Calculated properties

[r2SCAN+rVV10] a-HfO₂ (6.7 OH/nm²), reaction HfCl4 → HfCl3* + Cl* at a full inhibitor layer of butyl(dimethylamino)dimethylsilane (bound by SiMe2(nBu)(NMe2) + H* → SiC6H15* + C2H7N; 2.5 per nm²), less one molecule per cell,, slab cell with a surface area of 1.19 nm² (remark: not checked against measurements; an unconfirmed saddle; one patch of a glass that a learned potential made): apparent activation energy relative to the separated reactants = -0.25 eV, ΔE‡ (from the adsorbed state) = 1.40 eV, change in transition-state energy on inhibition, inhibited minus uninhibited, most favourable site on each surface = 2.02 eV